compound & symmetry & system & functional & remark & result \\
\hline
Zn2SnO4 & P4122 & Hf on Zn's site, on the 4a site with 6 O neighbours at a mean 2.13 Å & hybrid DFT (HSE06) & a further charge may be stable & most positive thermodynamically stable charge state 2 e; lowest stable charge state 0.00 e \\
ordered Ge$_{0.25}$Si$_{0.75}$ & #115 & Li$_\text{Ge}$ center, an ordered alloy & hybrid DFT (HSE06) & this method missed its lab check & most positive thermodynamically stable charge state 1 e \\
cubic boron nitride & - & O$_\text{i}$ center & r2SCAN with HSE06 band edges & a lower state may be missing & most positive thermodynamically stable charge state 1 e \\
MgO & Fm-3m & Se on O's site & DD-RSH-CAM & a further charge may be stable; the carriers may be the host's own; a charge may not be stable & most positive thermodynamically stable charge state 4 e \\
trigonal Te & P3121 & H on Te's site & r2SCAN+rVV10 with HSE06 band edges & this method missed its lab check & most positive thermodynamically stable charge state 1 e; lowest stable charge state -1 e \\
indium(III) phosphide & - & Na$_\text{In}$ center & hybrid DFT (HSE06) & a further charge may be stable & most positive thermodynamically stable charge state 0.00 e; lowest stable charge state -2 e \\
α-silicon nitride & - & O$_\text{i}$ center & DD-RSH-CAM & a lower state may be missing; a charge may not be stable; a further charge may be stable; this method missed its lab check & most positive thermodynamically stable charge state 1 e \\
ScAl7N8 & Cm & C on Al's site, an ordered alloy, on the 2a site with 4 N neighbours at a mean 1.91 Å & hybrid DFT (HSE06) & this method missed its lab check & most positive thermodynamically stable charge state 1 e \\
gallium(III) phosphide & - & Ru$_\text{Ga}$ center & hybrid DFT (HSE06) & - & most positive thermodynamically stable charge state 1 e \\
YAG (Y3Al5O12) & Ia-3d & interstitial Ta & hybrid DFT (HSE06) & a lower state may be missing; this method missed its lab check & most positive thermodynamically stable charge state 5 e; lowest stable charge state -1 e \\
C-type yttria & - & B$_\text{O}$ center & r2SCAN with HSE06 band edges & a further charge may be stable & most positive thermodynamically stable charge state 5 e \\
Al-for-S substitution in a freestanding 1T-phase SnS$_{2}$ monolayer & - & - & hybrid DFT (HSE06) & a further charge may be stable & maximum stable defect charge q$_{max}$ 0.00 e; most negative stable charge state -1 e \\